Calculated properties

compound; space group; method; νd
C₁₂H₆O₄·2H₂O; P-1, #2; r2SCAN+rVV10 shifted to the HSE06 gap; 9.1
C8H5NO2; P-1; r2SCAN+rVV10 shifted to the HSE06 gap; 6.8
potassium silver beryllium fluoride KAgBeF₅; C2/c, #15; r2SCAN shifted to the HSE06 gap; 5.5
C₁₄H₁₁BrO₂S; P2₁, #4; r2SCAN+rVV10 shifted to the HSE06 gap; 4.7
RaCuO2; Cmcm; r2SCAN shifted to the HSE06 gap; 7.4
sodium bismuth fluoride Na₆BiF₁₂; P-1, #2; r2SCAN shifted to the HSE06 gap; 5.2
CmBr₄; P-1, #2; r2SCAN+rVV10 shifted to the HSE06 gap; 8.6
C28H14F10N4; P-1; r2SCAN+rVV10 shifted to the HSE06 gap; 7.9
RbCsCl₂F₂; I4mm, #107; r2SCAN shifted to the HSE06 gap; 24
C₂₈H₁₀F₁₀; P-1, #2; r2SCAN+rVV10 shifted to the HSE06 gap; 9.3
C₁₆H₁₃Cl₂P; P-1, #2; r2SCAN+rVV10 shifted to the HSE06 gap; 8.0
SrCaCuO3; C2/m; r2SCAN shifted to the HSE06 gap; 11
C₂₆H₂₈O₄; P-1, #2; r2SCAN+rVV10 shifted to the HSE06 gap; 9.7
C₁₃H₁₀N₄O; P-1, #2; r2SCAN+rVV10 shifted to the HSE06 gap; 7.1
francium fluoride FrF₂; I4/mmm, #139; r2SCAN shifted to the HSE06 gap; 23